DFT results

rev-vdW-DF2 predicts that CH₃CH on Al/Ru-terminated RuAl(110) (remark: some starts fell apart, so it may be short-lived) has a shortest C–Ru bond length between adsorbate and surface of 2.06 Å, a shortest C–Al bond length between adsorbate and surface of 2.21 Å, a shortest H–Ru bond length between adsorbate and surface of 1.88 Å, a maximum C–H bond distance in the adsorbate of 1.20 Å and a C–C bond distance in the adsorbate of 1.50 Å. r2SCAN predicts that an O atom (bonded to 4 In at 2.11 to 2.26 Å) (the higher in coupling of 2 such) in In₂O₃ with an amorphous structure (quenched sample no. 6, free of defects) (remark: such values missed their lab check; a learned potential made the glass) has an electric quadrupole coupling constant C_Q of the O-17 nucleus of -0.98 MHz and an EFG asymmetry parameter η of 0.72.